According to r2SCAN+U, Sc₃WO₆ (space group R3) has a bulk modulus of 183 GPa.
According to r²SCAN, Ba₄PbC₃ (space group C2/m) has a bulk modulus of 33 GPa.
At the r2SCAN+rVV10 level, NiZnAs (space group F4̄3m) shows a bulk modulus of 120 GPa.
At the r²SCAN level, Ti₃Cr₂MnGe₃ (space group Amm2) shows a bulk modulus of 121 GPa.
According to r²SCAN, half-Heusler LiBeN has a bulk modulus of 164 GPa.
According to r²SCAN, KTaO3 (space group Pm-3m) has a bulk modulus of 209 GPa. In the lab, it shows a bulk modulus of 235 GPa (cubic perovskite, adiabatic).
According to r2SCAN+U, SnV₇(BO₃)₈ (space group R3̄) has a bulk modulus of 194 GPa.
At the r²SCAN level, RuB2-type OsB₂ shows a bulk modulus of 324 GPa. Experiment gives it a bulk modulus of 365 GPa.
According to r²SCAN, YPt₇Al₄ (space group I4/mmm) has a bulk modulus of 191 GPa.
At the r²SCAN level, Co₄Rh₅Be₃ (space group P4/mmm) shows a bulk modulus of 221 GPa.
According to r²SCAN, Pd₆Cu₂Au (space group P4₂/mnm) has a bulk modulus of 177 GPa.
According to r²SCAN, Na₇TaO₆ (space group R3) has a bulk modulus of 74 GPa.